revPBE predicts that a (0001)-oriented hexagonal gadolinium trichloride surface (4.0 Å film) has a net spin moment of 1.75 μ_B/atom.

PBE predicts that the point defect C_N (site 1 of 3) in BaSi6N8 (No. 44) (12.5% C) has a net magnetic moment of the simulation cell (spin only) of 1 Bohr magnetons and a max. atomic spin moment ms of 0.215 Bohr magnetons.

PET-OMAD-S (machine-learned potential) gives the point defect Li_Ag^× in Li2AgIn2 (No. 160) (35-atom cell, from the pure elements) an E_f of -0.35 eV.

r2SCAN predicts that PbSi5C6 (No. 8) (remark: doubtful) has an effective mass of electrons of 0.31 m_e.

r2SCAN predicts that a (100)-oriented CoPd surface (No. 59) (6.6 Å film) has a N(E) within ~0.2 eV of EF of 0.791 states/eV per atom, a spin polarization near the Fermi level of -69.14 % and a max. atomic spin moment ms of 2.226 Bohr magnetons.

r2SCAN predicts that the point defect N_C^× in Hf4CN3 (No. 221) (32-atom cell) has a N(E) within ~0.4 eV of EF of 0.272 states/eV per atom.

PBEsol gives a (010) slab of PdIn2 (about 7 Å thick ({100} on the underlying tetragonal axes), with Au for the outermost In) a workfunction of 4.94 eV.

r2SCAN predicts that a neutral Zn vacancy (site 3 of 5) in CdZn5S3Se3 (P3m1) (36-atom cell) (remark: doubtful: the moment doesn't fit the electron count, so bands are partly filled on this k-mesh) has a net magnetic moment of the simulation cell (spin only) of 1.445 Bohr magnetons and a max. atomic spin moment ms of 0.188 Bohr magnetons.

PBE+D3 predicts that a free-standing 2D crystal of cupric selenide (No. 59) (4 layers) has a N(E) within ~0.2 eV of EF of 0.439 states/eV per atom.

GFN1-xTB (tight binding) gives ordered Ge0.25Si0.75 (No. 148) a N(E) within ~0.4 eV of EF of 0.216 states/eV per atom.

PET-OMat-S (machine-learned potential) gives In5P2As3 (Imm2) a K0 of 52 GPa.

SevenNet-0 (machine-learned potential) predicts that the point defect V_N^× (next to 2 Ge and 1 Si) in ordered Ge1.5Si1.5N4 (No. 146) (28-atom cell, from the pure elements) has an E_f of 2.50 eV.

PET-OMat-S (machine-learned potential) predicts that a (100)-oriented PdNiSi2 surface (No. 4) (13.4 Å film) has a surface formation energy of 0.79 J m-2.

PBEsol gives a (110)-oriented β′-CuZn surface (12.4 Å film) an average distance from each atom to its closest neighbor of 2.511 angstrom, a slab thickness between the outermost nuclei of 10.60 angstrom and a minimum nearest-neighbour distance of 2.501 angstrom.

r2SCAN gives the point defect Br_Te (next to 1 Mo and 2 Re) in MoReS2Te2 (No. 44) (1 in 8) a cell length a of 6.962 angstrom, a lattice constant b of 7.371 angstrom, a unit-cell parameter c of 10.31 angstrom, an average of the 3 shortest interatomic distances from the doping site of 2.796 angstrom and a ΔV_atom/V_atom of -0.646 %.

PBEsol gives the point defect V_N^× in wurtzite aluminium nitride (No. 186) (36-atom cell, N-rich) (remark: doubtful) an E_f of 6.16 eV.